Calculated properties

| Compound | Space group | Method | ΔEf [eV/atom] |
|---|---|---|---|
| AgCsCl2 | P4/nmm | r²SCAN+rVV10 | -1.51 |
| Th3P4-type Nd3Te4 | - | r²SCAN | -1.68 |
| TaBiSr2O6 | Cmc2_1 | r²SCAN | -2.74 |
| Cd4SrRb4O7 | C2/c | r²SCAN | -1.45 |
| CaB2S4 | R3c | r²SCAN | -1.02 |
| NbNaTe2 | P6_3/mmc | r²SCAN+rVV10 | -0.77 |
| PdCu4Zn2 | C2/m | r²SCAN | -0.18 |
| Cs2HfF6 | Fm-3m | PBE0 | -3.57 |
| W5SiB2 | I4/mcm | r²SCAN | -0.27 |
| Bi2IrRhZr2 | P-4m2 | r²SCAN+D4 | -0.81 |
| Mg5SrSbAs3 | P3m1 | r²SCAN+rVV10 | -0.87 |
| Rb3ReN3 | C2/m | r²SCAN | -0.43 |